DFT results

Compound, Space group, Method, Plasma frequency [eV], Rms Fermi velocity [×10⁵ m/s], Resistivity times mean free path [×10⁻¹⁶ Ω m²], Lowest plasma frequency [eV], Highest plasma frequency [eV], Resistivity times mean free path along best axis [×10⁻¹⁶ Ω m²]
NdIr4B4, P42/n, DFT (r2SCAN), 2.41, 3.35, 30.5, 1.67, 3.45, 16.7
RhPt12Sn3, P4/mmm, DFT (r2SCAN), 3.03, 2.83, 17.6, 1.95, 3.44, 14.2